Computed values

According to HSE06, vanadium replacing Ti in anatase (titania) (charge -1, spin 1, about C2v symmetry, nucleus: O with 2 Ti at 1.85 to 1.93 Å and 1 V at 2.01 Å, 2.01 Å from the atom with the most spin, mean of 2 alike) has a principal component of A(¹⁷O) with the smallest absolute value of -0.13 MHz, a ¹⁷O HFC principal value Aii (second largest in magnitude) of 2.27 MHz, a largest-magnitude principal value of the ¹⁷O hyperfine tensor of 2.92 MHz and a core-polarisation term of the isotropic ¹⁷O HFCC of 0.28 MHz.

According to HSE06, a Mg–Mg defect pair (Mg_{Ga}–Mg_{Ga}) in monoclinic gallia (charge 0, spin 1, on the Ga site with 4 O at a mean 1.84 Å and the Ga site with 6 O at a mean 2.00 Å, about C1 symmetry, nucleus: Mg with 4 O at 1.87 to 1.99 Å, part of the defect, 1.97 Å from the atom with the most spin) (remark: the isotropic part lacks core polarization) has a ²⁵Mg HFC principal component Aii (smallest in magnitude) of 2.76 MHz, a ²⁵Mg HFC principal component Aii (middle in magnitude) of 2.98 MHz and a ²⁵Mg principal hyperfine coupling constant of largest magnitude of 3.22 MHz.

According to r2SCAN+rVV10, polar Pca2₁ ZrO2 with cation-site Al and anion-site H fractions of 6.25% and 3.12% respectively (σ = 0, Zr30Al2O62H2 SQS (one configuration), monodomain, direction 1 = longest axis, direction 3 = +P defined from the fluorite structure) (remark: not checked against measurements) has a d33 of -3.8 pm/V, a d31 of -2.6 pm/V, a d32 of -2.9 pm/V, a d15 of -3.4 pm/V, a d24 of 8.8 pm/V and an effective piezoelectric coefficient d33,f of a clamped film along c of -5.60 pm/V.

According to ωB97X-D3(BJ), the WHF5 + SiH4 → WH2F4 + SiH3F TS (ligand exchange, gas phase) (on the S = 0 spin surface) has an absolute value of the imaginary frequency of 200 cm^-1, a r_W–Si (extra reactant–reactant bond) of 2.96 Å, a W–Si Mayer BO (additional inter-reactant bond) of 0.22 and a Σq_Hirshfeld (atoms of reactant 1) of -0.10 e.